DFT results

At the r²SCAN+rVV10 level, one H2 molecule on free-standing graphene with a trivacancy (remark: r2SCAN+rVV10 missed its lab check on the few such cases measured; the molecule can also react with the sheet) shows a physisorption energy E_phys (negative if exothermic) of -0.054 eV.
At the RPBE on rescaled rev-vdW-DF2 geometries level, S/Mo(321) (stepped surface) (sulfur in the energetically favored site, area density 1.8 nm⁻²) (remark: the same calculation in rev-vdW-DF2 missed its lab check on pure metals) shows an E_ads(S) vs. H2S(g) − H2(g) (exothermic if < 0) of -2.38 eV.